Computed values

[B3LYP-D4/C-PCM] Si–Ge bond cleavage in SiH₂(GeH₃)-GeH₃ (a cluster model of SiGe) by F⁻ in aqueous solution, no explicit water beyond the model, etchant concentration 1 mol·L⁻¹, associative mechanism (remark: this method missed its lab check; rough, as its top isn't a saddle; with so few waters the barrier may be far off; ωB97M-V's barriers for Ge and SiGe are far above those from measured etch rates): free energy difference at 25 °C between the two points that fix the ωB97M-V barrier (upper minus lower) = 26.6 kJ mol⁻¹
[LAK on r2SCAN geometries] anatase TiO2 (I41/amd) with Ta on 1.56% of the Ti sites (4.6×10²⁰ cm⁻³), periodic array of neutral dopants, at the undoped r2SCAN lattice, no spin-orbit coupling (remark: not checked against measurements): electron Fermi energy (E_F − E_c) with the donors replaced by host atoms and their electrons compensated by jellium = 0.206 eV
[HSE06] wurtzite GaN in P63mc, Fe on Ga's site next to Sn on Ga's site, charge 0, spin 2, about Cs symmetry, nucleus: N with 2 Ga at 1.92 Å, 1 Sn at 2.00 Å and 1 Fe at 2.10 Å, 2.1 Å from the atom with the most spin: atomic p spin population ρ_p (PAW sphere) = 0.019 electrons
[r2SCAN] In₂O₃ in the amorphous state, O atom (neighbours In at 2.17 Å (which has 6 O), In at 2.18 Å (6 O), In at 2.29 Å (6 O), In at 2.37 Å (6 O)), undefected host, quenched structure no. 5 (remark: not checked against measurements; a learned potential made the glass): O 1s binding energy shift without final-state effects, relative to the O average in the defect-free film = -0.45 eV
[HSE06 on r2SCAN geometries] amorphous indium-gallium oxide (1:1 In:Ga), Ga atom (bonded to 4 O at 1.83 to 1.91 Å), undefected host, quenched structure no. 5 (remark: such values missed their lab check; a learned potential made the glass): ⁷¹Ga quadrupolar coupling constant C_Q = 15.6 MHz
[HSE06 ΔSCF on r2SCAN geometries] amorphous oxide with a metal composition of In:Ga:Zn = 5:1:6, Zn atom (neighbours O at 1.97, 1.97, 1.98 and 2.01 Å; nearest metal Zn at 2.84 Å; 2.41 Å from the defect) at interstitial H (charge +1; as a hydroxyl; nearest metals Zn at 2.4 Å, In at 2.5 Å, In at 2.6 Å, In at 2.7 Å and In at 3.0 Å) (remark: not checked against measurements; a learned potential made the glass; the structure isn't a minimum in HSE06; without the cell's charged background, about 0.2 eV higher per unit of positive charge): E_B(Zn 2p) − ⟨E_B(Zn 2p, defect-free film)⟩ = 0.24 eV
[r2SCAN] SiO₂ in P4₂/mnm, (001) facet, rutile type, stepped cut, cell 5.92 Å × 5.92 Å, 16.0 Å slab, the O atom lying 1.43 Å below the outermost atom (remark: may depend on the slab's thickness): Bader charge = -1.63 e, shortest O-Si interatomic distance = 1.674 Å
[rev-vdW-DF2] bare Ta(110), ordered monolayer of the carboxylic acid C12H25NO2 (R-COOH → RCOO* + ½ H2, R = 11-aminoundecyl), 5.21 molecules per nm², 2 per cell (remark: not checked against measurements; a carboxylate has bent over, and binds through its carbon too): grafting energy per molecule from the vapour onto the ungrafted surface (favourable when negative) = -4.10 eV, reaction energy per unit area relative to the uncoated surface and gas-phase molecules (negative = favorable) = -21.4 eV/nm²